First-principles data

r²SCAN+U run on InNpBr4 (C2/c) finished: total magnetic moment per atom = 0.0 μB per atom
DFT (r2SCAN) run on Zn9Fe4 (I-43m, #217) finished: total magnetic moment per atom = 0.8 μB per atom
r²SCAN+U run on CuMg30ZnO32 (Pmmm) finished: total magnetic moment per atom = 0.0 μB per atom
DFT (r2SCAN) run on In2CoY (Cmcm, #63) finished: total magnetic moment per atom = 0.0 μB per atom
DFT (r2SCAN) run on PtFe2 (Fd-3m, #227) finished: total magnetic moment per atom = 2.0 μB per atom
DFT (r2SCAN) run on Ta4V3Rh (P4/mmm) finished: total magnetic moment per atom = 0.0 μB per atom
DFT (r2SCAN) run on Sr3LaCu2O8 (Amm2) finished: total magnetic moment per atom = 0.0 μB per atom
DFT (r2SCAN) run on RbYbF3 (Pm-3m) finished: total magnetic moment per atom = 0.0 μB per atom
DFT (r2SCAN) run on In2Cu2PdCoZr2 (P-4m2, #115) finished: total magnetic moment per atom = 0.0 μB per atom
DFT (r2SCAN) run on Rh3ZnIn3 (R-3m) finished: total magnetic moment per atom = 0.1 μB per atom
DFT (r2SCAN) run on AlCo3Fe5Zr3 (R3m, #160) finished: total magnetic moment per atom = 1.1 μB per atom
DFT (r2SCAN) run on Cu3SF2 (Imm2, #44) finished: total magnetic moment per atom = 0.0 μB per atom
DFT (r2SCAN) run on Y12Co6Ge (Im-3) finished: total magnetic moment per atom = 0.0 μB per atom
r²SCAN+rVV10 run on SnMnTl2Se4 (I-42m, #121) finished: total magnetic moment per atom = 0.0 μB per atom
DFT (r2SCAN) run on V3CrIr6 (P21/m) finished: total magnetic moment per atom = 0.0 μB per atom
DFT (r2SCAN) run on Zr2FeSrN4 (Cmcm, #63) finished: total magnetic moment per atom = 0.0 μB per atom